At the DFT-HSE06 level, CaV4O4(PO4)4 [P-1] shows a calculated E_gap of 1.52 eV.